Simulation summary

PBEsol gives the (110) facet of Sc4GeTe4 (C2/m) (15.1-Å-thick slab) a mean density of states in a window of roughly ±0.2 eV centred on EF of 0.118 states/eV per atom.

OFR2 gives neutral H at an interstitial site (H_{i}) in SnHfSi2O8 (Cmmm) (48-atom host supercell, chemical potentials taken from the elemental phases) (remark: doubtful: it includes the strain energy of another functional's geometry) a ΔEf of 2.12 eV.

HSE06 gives SnTeO5 (C2/c) (remark: doubtful: two programs disagree under PBEsol) a calculated band-gap energy of 2.78 eV.

r²SCAN gives the neutral U vacancy (V_{U}) in Fe3UB2 (P6/mmm) (cell size N_atoms = 36) (remark: doubtful: the cells may be in different spin or electronic states, so their differences needn't come from the stated change) a mean density of states in a window of roughly ±0.4 eV centred on EF of 0.667 states/eV per atom.